| Compound | Symmetry | Case | experiment | Method | Remark | Result |
|---|---|---|---|---|---|---|
| TiNbO4 | Imm2 | (100) surface, 7.8 Å film | - | DFT (PBEsol) | doubtful: the average over energy may be far from the value at the Fermi level itself, and can even change the other way | electronic density of states near the Fermi level (within about 0.2 eV) 0.581 states/eV per atom |
| Fe2 Ni1(010) surface | Immm, No. 71 | 8.4 Å film | - | DFT (PBEsol) | - | magnetic moment 2.00 Bohr magnetons per atom |
| Ge1 S2 Si1 Zr2 | P-4m2, No. 115 | neutral native Ge interstitial, 24-atom cell | - | DFT (PBEsol) | - | maximum host-atom displacement 0.429 Å |
| Al1 As3 Ga1 In1(11-20) surface | P3m1, No. 156 | 4.2 Å film | - | HSE06 hybrid DFT | - | E$_{vac}$ − E$_{CBM}$ 3.34 eV |
| rammelsbergite (nickel diarsenide) | Pnnm, No. 58 | (100) slab, 9.5 Å film | - | DFT (PBEsol) | - | electronic density of states near the Fermi level (within about 0.2 eV) 0.334 states/eV per atom |
| Pb2 Se3 Sn1 | P-1, No. 2 | - | - | DFT-LDA | - | cell parameter a 4.227 Å; lattice parameter b 7.329 Å; lattice parameter c 11.18 Å |
| nickel disilicide | Fm-3m, No. 225 | neutral Si vacancy, 24-atom cell, Ni-rich | - | DFT (PBE) | - | E$_f$ 0.24 eV |
| Al1 As3 In2(100) surface | I-4m2, No. 119 | 4.2 Å film | - | DFT (PBEsol) | - | E$_{vac}$ − E$_{CBM}$ 3.69 eV |
| trititanium aluminide | P6$_3$/mmc, No. 194 | Fe substitutional on Al, 1 in 6 | - | DFT (PBEsol) | doubtful: the moment doesn't fit the electron count, so bands are partly filled on this k-mesh | net magnetic moment of the simulation cell (spin only) 3.382 μ_B; maximum atom-resolved spin moment 2.231 μ_B |
| Hf3 S6 Se2 Zr1 | Cm, No. 8 | neutral S-on-Se antisite defect (site 2 of 2), 24-atom cell | - | PBE+D3(BJ) | - | average outward relaxation of the first-neighbor shell around the defect -0.026 Å; maximum host-atom displacement 0.031 Å |
| Ga1 In2 Lu1 O6 | R3, No. 146 | Cl substitutional on O (site 1 of 2), 1 in 24 | - | PW91 | doubtful: it includes the strain energy of another functional's geometry | ΔE$_{sub}$ 3.01 eV |
| Ba1 C1 Cd2 Te1(11-20) surface | P3m1, No. 156 | 8.8 Å film | - | DFT (PBEsol) | doubtful: it includes the strain energy of another functional's geometry | surface energy per unit area 0.39 J m⁻² |
| B1 rubidium chloride | - | neutral native Cl interstitial, 32-atom cell | undoped RbCl (rock salt, Fm-3m): band gap = 8.5 eV (mostly low-temperature values) | AM05 | - | calculated largest eigenvalue gap in the neighborhood of the Fermi level 4.683 eV; calculated HOMO-LUMO energy gap ΔE$_{HL}$ 0.000 eV |
| rock-salt PbTe | Fm-3m | neutral Cu interstitial, 32-atom cell, Pb-rich | - | PET-OMat-S (machine-learned potential) | - | E$_f$ 0.67 eV |
| zirconium titanate(100) surface | I-4m2, No. 119 | 7.8 Å film | - | HSE06 hybrid DFT | - | ionization potential 7.81 eV |
| indium monosulfide | P6$_3$/mmc, No. 194 | two-dimensional structure, 3 layers | - | PET-OMat-S+D3(BJ) (machine-learned potential) | - | cleavage energy E$_{cl}$ 0.32 J m⁻² |
| Co1 Mn1 Sn1(11-20) surface | P6$_3$/mmc, No. 194 | 4.3 Å film | - | DFT (PBEsol) | - | work function φ 4.64 eV |
| face-centered cubic copper(001) surface | - | 5.5 Å film | - | r2SCAN meta-GGA | - | electronic density of states near the Fermi level (within about 0.2 eV) 0.304 states/eV per atom |
| C1 N5 Zr6(010) surface | Cmmm, No. 65 | 13.7 Å film | - | MACE-MPA-0 (machine-learned potential) | - | surface energy per unit area 1.45 J m⁻² |
| cubic perovskite potassium manganese fluoride | Pm-3m, No. 221 | Cu substitutional on Mn, 14.3% Cu | - | DFT (PBE) | not the ground state | net magnetic moment of the simulation cell (spin only) 29 μ_B; maximum atom-resolved spin moment 4.391 μ_B |
| Ga1 In1 Se2 | C2/m, No. 12 | two-dimensional structure, 4 layers | - | RPBE+D3 | - | ionization potential 5.01 eV |
| C2 Ta1 Zr1 | P4/mmm, No. 123 | - | - | LAK | - | calculated energy gap 0.00 eV |
| Nb1 O4 W1 | Cm, No. 8 | - | - | DFT (PBE) | doubtful: it includes the strain energy of another functional's geometry | ΔH$_f$ -2.03 eV/atom |
| Cd1 Cu4 Mg1 Se8 Si2 | Pm, No. 6 | - | - | MS2 | - | calculated energy gap 0.99 eV |
| Au1 Pt1 | P4/mmm, No. 123 | - | - | DFT (PBEsol) | - | cell parameter a 2.811 Å; lattice parameter c 12.14 Å |
| TaRuCoAl | P4mm | (110) surface, 4.4 Å film | - | revPBE | doubtful | electronic density of states near the Fermi level (within about 0.2 eV) 0.898 states/eV per atom |
| Si2GeSn | P3m1 | (11-20) surface, 4.1 Å film, hydrogen-capped | - | DFT (PBEsol) | - | E$_{vac}$ − E$_{CBM}$ 3.02 eV |
| theta-alumina(001) surface | - | 11.0 Å film | - | DFT (PBE) | - | avg. NN distance r$_{NN}$ 1.778 Å; slab thickness between the outermost nuclei 9.939 Å; shortest interatomic distance d$_{min}$ 1.717 Å |
| Al4 B1 Sb5(100) surface | Imm2, No. 44 | 6.3 Å film | - | DFT (PBE) | - | calculated energy gap 0.00 eV |
| Ag4 Br1 Cl1 I2 | I4mm, No. 107 | two-dimensional structure, 2 layers | - | vdW-DF-C09 | doubtful | ionization potential 6.36 eV |
| Br6 Cd1 Ge1 | R3, No. 146 | two-dimensional structure, 3 layers | - | PBE+D3 | - | calculated energy gap 1.44 eV |
| B1 hafnium nitride | - | neutral Hf vacancy, 54-atom cell | - | r2SCAN meta-GGA | doubtful | electronic density of states near the Fermi level (within about 0.4 eV) 0.236 states/eV per atom |